Calculated properties

Ca4PRh [P4/mmm] was studied in r²SCAN, where its wavelength at the reflectance minimum equals 460 nm and its reflectance at the dip minimum equals 28 %.

Bi2OSr3 [Cmcm] was studied in r2SCAN+rVV10, where its wavelength at the reflectance minimum equals 460 nm and its reflectance at the dip minimum equals 21 %.

BaIn2Pd4Y [P-6m2] was studied in r²SCAN, where its wavelength at the reflectance minimum equals 460 nm and its reflectance at the dip minimum equals 38 %.

LaSr2Te3 [P-3m1] was studied in r2SCAN+rVV10, where its wavelength at the reflectance minimum equals 610 nm and its reflectance at the dip minimum equals 9 %.

Within r2SCAN+rVV10, BiCa [P63/mmc] is found to have a wavelength at the reflectance minimum of 560 nm and a reflectance at the dip minimum of 34 %.

BaRhGa6 [P4/mmm] was studied in r²SCAN, where its wavelength at the reflectance minimum equals 460 nm and its reflectance at the dip minimum equals 50 %.

Within r²SCAN, YScIr [C2/m] is found to have a wavelength at the reflectance minimum of 520 nm and a reflectance at the dip minimum of 36 %.

Within r²SCAN, HfPd5Zr2 [Pbam] is found to have a wavelength at the reflectance minimum of 420 nm and a reflectance at the dip minimum of 42 %.

Ba3Mg7Al2 [R-3m] was studied in r²SCAN, where its wavelength at the reflectance minimum equals 620 nm and its reflectance at the dip minimum equals 60 %.

Within r²SCAN, Ta2Cu [I4/mcm] is found to have a wavelength at the reflectance minimum of 420 nm and a reflectance at the dip minimum of 50 %.

Cu2Zn5 [C2/c] was studied in r²SCAN, where its wavelength at the reflectance minimum equals 620 nm and its reflectance at the dip minimum equals 43 %.

AuBaSn2 [Cmcm] was studied in r²SCAN, where its wavelength at the reflectance minimum equals 620 nm and its reflectance at the dip minimum equals 47 %.